Computed values

Task: estimate the r²SCAN+U result for Rb2NaTiF6 [Immm].
Answer: magnetic moment at the Ti site 0.72 μ_B

Task: estimate the r²SCAN+rVV10 result for Rb3PaV2Te6 [C2/m].
Answer: magnetic moment at the Pa site 0.49 μ_B and magnetic moment at the V site 2.57 μ_B

Q: What does r²SCAN give for V3Fe5B2 [P4/mbm]?
A: The magnetic moment at the B site is -0.03 μ_B.

Q: What does r²SCAN+U give for MoO2 [Fm-3m]?
A: The magnetic moment at the Mo site is 1.32 μ_B.

Q: What does r²SCAN give for MnNi5Zn4 [P4/mmm]?
A: The magnetic moment at the Mn site is 3.66 μ_B.

Task: estimate the r²SCAN+rVV10 result for NiPt3Te8 [C2/m].
Answer: magnetic moment at the Ni site 0.51 μ_B

Q: What does r²SCAN give for Cs2AmO2F4 [C2/m]?
A: The magnetic moment at the Am site is 2.60 μ_B and the magnetic moment at the O site is -0.17 μ_B.

Task: estimate the r²SCAN+U result for SrPuO2(SeO3)2 [P-1].
Answer: magnetic moment at the Pu site 1.65 μ_B

Task: estimate the r²SCAN+rVV10 result for Gd2(C3H2O6)3·6H2O [R32].
Answer: magnetic moment at the Gd site 6.89 μ_B

Task: estimate the r²SCAN result for Ni8Pd [I4/mmm].
Answer: magnetic moment at the Pd site 0.26 μ_B

Q: What does r²SCAN give for RbYbO2 [R-3m]?
A: The magnetic moment at the Yb site is 0.91 μ_B and the magnetic moment at the O site is 0.04 μ_B.

Task: estimate the r²SCAN result for Ba4InO [I4_1/a].
Answer: magnetic moment at the In site -0.13 μ_B